DFT results

LiTbO2 (Pnma), (011) surface, ending in O over Li, from the bulk band edges
functional: HSE06
remark: 4f levels left out
ionisation energy: 6.41 eV

MgBeSi2P4 (I-4), (101) surface, ending in P over Be, from the bulk band edges
functional: HSE06
ionisation energy: 6.34 eV

(110)-oriented C14H16N2O8Zn surface (P-1), terminated by H over 2 H, H (out of 3 H) and C, from the bulk band edges
functional: r²SCAN+rVV10
ionisation energy: 5.20 eV

(101)-oriented Cd2Si2As3P surface (C2), terminated by As over Cd2Si2AsP, from the bulk band edges
functional: HSE06
ionisation energy: 5.53 eV

(010)-oriented BeCdTe2 surface (Pmc21), terminated by Cd over Te, from the bulk band edges
functional: r²SCAN+rVV10
ionisation energy: 5.12 eV

(100)-oriented ZnCd2O3 surface (Imm2), terminated by ZnCd2O3 over ZnCd2O3, from the bulk band edges
functional: HSE06
ionisation energy: 6.47 eV

(100)-oriented Sr2PtO8H8 surface (P21/c), terminated by H over O, H and O, from the bulk band edges
functional: r²SCAN
ionisation energy: 5.22 eV

ScRhZn4 (F-43m), (111) surface, ending in Sc over Zn, from the bulk band edges
functional: HSE06
ionisation energy: 3.35 eV